First-principles data

Cd3Mg3S2Se4 (space group P3m1) by r2SCAN -> atomic volume 26.4 Å³ per atom
MgHg4SSeTe3 (space group #8) by PBEsol -> G_H 14.23 GPa, E_Hill 38.57 GPa, ν_H 0.355, longitudinal sound speed in the polycrystalline material 2.978 km/s, transverse elastic wave velocity in the polycrystal 1.412 km/s, Θ_D (elastic) 151.0 K
Ru5Al2 (space group #166), in the unit cell of Fe5Al2 by HSE06 -> density of states within about 0.2 eV of the Fermi energy 0.409 states/eV per atom, spin polarisation of the electronic states near the Fermi level 17.10 %, maximum site-projected spin moment 1.587 Bohr magnetons
HfGe2 (space group #63), +0.75% (001) biaxial strain by r²SCAN+D3(BJ)-ATM -> density of states within about 0.2 eV of the Fermi energy 0.272 states/eV per atom, E_strain 1.329 meV/atom, average in-plane stress (σ_xx + σ_yy)/2 (tensile > 0) 1.585 GPa
In4SnO8 (space group #12) by r2SCAN (remark: doubtful) -> m_h* (harmonic average over directions) 3.711 mₑ
TlAlPAs (space group P3m1) by MACE-MPA-0 (machine-learned potential) -> lowest zone-centre optic mode frequency (negative when imaginary) 28.45 1/cm
YTi2TaO8 (space group #119) by PET-OMat-S+D3(BJ) (machine-learned potential) -> G_H 55.46 GPa, E_Hill 151.6 GPa, second-order elastic constant C11 327.7 GPa, second-order elastic constant C12 92.86 GPa, second-order elastic constant C13 124.1 GPa, second-order elastic constant C33 380.3 GPa
W3Cr (space group #65) by HSE06 (remark: without LO-TO splitting) -> top zone-centre optical mode 306 1/cm
HgPtCl6 (space group #12) by r2SCAN -> calculated energy band gap 1.53 eV
Pt3Se4S4 (space group #146) by GFN1-xTB (tight binding) -> atomic volume 17.7 Å³ per atom
Ba2ZnO3 (space group Immm) by HSE06 -> calculated min. direct gap 3.637 eV
V2PdSi2 (space group #71), in the unit cell of Ti2PdSi2 by r2SCAN -> mean nearest-neighbour distance 2.461 Å, average distance from the V site to its 15 nearest neighbors 2.957 Å
Mn2NiMoO6 (space group #146) by optB88-vdW (remark: doubtful) -> magnetic moment 0.67 μB per atom
Cd5STe4 (space group #160), uniaxial strain ε = +0.8% along [1-100] by HSE06 -> lowest zone-centre optic mode frequency (negative when imaginary) 22.48 1/cm
Cu3Ni3Sn2 (space group #69), -3% (100) biaxial strain by HSE06 -> atomic volume 13.0 Å³ per atom
LuScCu2O4 (space group #164) by LDA+U -> calculated min. direct gap 3.105 eV